DFT results

Calculations on an O atom (neighbours Ga at 1.90 Å (which has 4 O), In at 2.11 Å (5 O), In at 2.22 Å (6 O), Ga at 2.34 Å (6 O)) in In-Ga-O in the amorphous phase (In:Ga at. ratio 1:1) (pristine, quenched model 6, 1 eV broadening, energies calibrated against the measured ZnO peak) with r²SCAN with a full core hole (remark: such values missed their lab check; a learned potential made the glass) yield a X-ray absorption onset E_onset at the O K edge (0.25 Mb criterion) of 531.89 eV, an O K-edge absorption centroid position in the 528–548 eV window of 538.44 eV, a photon energy of the 1st of 4 absorption maxima at the oxygen K edge of 533.6 eV, an E_peak (O K-edge XAS, 2nd of 4 peaks) of 537.0 eV, an oxygen K-edge NEXAFS peak position (3rd peak out of 4) of 540.4 eV and a position of the 4th of 4 absorption peaks at the O K edge of 543.3 eV.
With rev-vdW-DF2//r²SCAN+rVV10, we obtain for the reaction OH(surface) + HF(g) → F(surface) + H2O(g) on hydroxylated monoclinic ZrO2(001), with 7.5 bridging OH per nm², after replacing 5.6 OH per nm² by F (1.07 nm² cell) (remark: not checked against measurements) an average ΔE of reaction over the coverage range from zero to the present coverage of -0.39 eV and a mean ΔE_rxn from 3.7 nm⁻² up to this coverage of -0.29 eV.
Calculations on the gas-phase reaction TiH₂Br₂ + H₂ → TiH₃Br + HBr with ωB97X-D3(BJ) yield an entropy change of the reaction at 298 K and 1 bar of 21.0 J/(mol K) and a ZPE correction to ΔH_rxn of 1.2 kJ/mol.
With harmonic transition-state theory on r²SCAN+rVV10//rev-vdW-DF2, we obtain for the reaction Al(CH3)3* → Al(CH3)2* + CH3* on Pt(111) (remark: the same calculation in rev-vdW-DF2 missed its lab check on barriers; a bond is so stretched that an adsorbate may be little more than its pieces; a reactant or product has no intact minimum; further bonds break past the saddle) a log10 of the forward rate constant in s⁻¹ at 200 °C of 11.9, a log10 of the forward rate constant in s⁻¹ at 300 °C of 12.0 and a log10 of the forward rate constant in s⁻¹ at 400 °C of 12.1.
Calculations on a Si vacancy near the interface between SiO₂ and relaxed Si₀.₂₅Ge₀.₇₅(001) (layer: amorphous SiO₂, distance from interface 1: 0.2 Å, bonded atoms: 2 O + 2 Si) with HSE06 (remark: one site in one model; the defect moves or rebonds away from this site) yield a total spin magnetic moment (q = -2) of 0.00 μB and a minimum O-Si distance across the vacancy (q = -2) of 1.61 Å.
With r²SCAN + T-matrix and Boltzmann transport, we obtain for Zn in an interstitial position (Znᵢ) in zinc blende AlP (charge +2, defect conc. 1E20 cm-3, w/o free-carrier scattering) (remark: this method missed its lab check on dopants that give free carriers; the defect's scattering is probably a little low) an average defect scattering rate of 1 THz phonons from the force-constant difference alone of 0.013 ns⁻¹, an average defect scattering rate of 1.5 THz phonons from the force-constant difference alone of 0.093 ns⁻¹, an average defect scattering rate of 2 THz phonons from the force-constant difference alone of 0.46 ns⁻¹, an average defect scattering rate of 3 THz phonons from the force-constant difference alone of 8.9 ns⁻¹, an average defect scattering rate of 4 THz phonons from the force-constant difference alone of 52 ns⁻¹ and an average defect scattering rate of 6 THz phonons from the force-constant difference alone of 79 ns⁻¹.
With r²SCAN+rVV10, we obtain for the reaction Hf-O + H2 → Hf-H + H-O of one molecule with one Hf-O bond in amorphous La2Hf2O7 (at one 2.15 Å bond picked for a low transition state and for a low product, with the attacked Hf bonded to 6 O, and the leaving O to 2 Hf and 2 La at angles of 90°, 123° and 126° to the bond, in the product) (remark: a learned potential made the glass; other bonds change too) a partial charge of the attacked hafnium from Bader analysis of 2.53 e, a Bader charge on the leaving O atom of -1.40 e, a partial charge (Bader) on the attacking H of the molecule of -0.62 e and a transferred-H Bader charge of 0.64 e.
Calculations on F on the O site (F_O) in zircon (ZrSiO₄) (charge 0, spin 1/2, about Cs symmetry, nucleus: O with 1 Si at 1.63 Å and 2 Zr at 2.20 to 2.26 Å, 2.26 Å from the atom with the most spin) with r²SCAN on HSE06 geometries (remark: this charge is never the stable one; the sign means little, as η is near 1) yield a ¹⁷O quadrupolar coupling constant CQ of 2.74 MHz.